Formula & Theory & Remark & Result \\
\hline
Nb$_2$C(100) contact to 4H SiC(10$\bar{1}$0) & r²SCAN+rVV10 with HSE06 band edges & this method failed a lab check: a barrier's change between two metals on one substrate & E$_c$ − E$_F$ at the interface 1.79 eV; E$_F$ − E$_v$ at the interface 1.35 eV \\
a-Ba$_2$Sc$_2$O$_5$ gate dielectric on GaN & dielectric-dependent PBE0 & a learned potential made the glass & calculated insulator band gap 4.738 eV \\